Ce1 Ge3 Ir1(1 0 0) slab (I4mm, #107), 4.4 Å film by PBEsol+SOC -> work function 4.47 eV
As2 Fe1 U1(1 0 0) slab (P4/nmm, #129), 3.9 Å film by LDA (remark: doubtful) -> work function 4.67 eV
Ni2 Si1, (100)-oriented slab, about 8 Å thick, with Pd for the outermost Ni by SCAN+rVV10 -> work function 4.92 eV
Co2 La1(11-20) slab (P6/mmm, #191), 7.8 Å film by r2SCAN (remark: doubtful) -> work function 3.04 eV
Ag1 La1 Mg1 Y1(1 1 0) slab (P4mm, #99), 5.3 Å film by r2SCAN -> work function 3.60 eV
Nb1 P1 Ru1(0 0 1) slab (Pnma, #62), 3.6 Å film by PBEsol -> work function 4.14 eV
RhPt4, (110) film, about 9 Å thick ({210} on the underlying cubic axes), with Co for the outermost Pt by PBEsol+SOC -> work function 4.78 eV
Ag2 Ca1 Ga1(11-20) slab (R-3m, #166), 11.3 Å film by HSE06 -> work function 3.78 eV
Hf1 Se8 Ti1 V2 (C2/m, #12), isolated sheet, 2 layers by HSE06+D3(BJ) (remark: doubtful: this k-mesh is coarse for a metal) -> work function 5.93 eV
B2 Ni3 Pd1(1 1 0) slab (Fmm2, #42), 3.7 Å film by HSE06 -> work function 4.72 eV
B3 Fe4(0 0 1) slab (C2/c, #15), 3.7 Å film by LDA -> work function 4.60 eV
Ba1 Ca3 Pd1(1 0 0) slab (I4mm, #107), 11.4 Å film by PBEsol -> work function 2.63 eV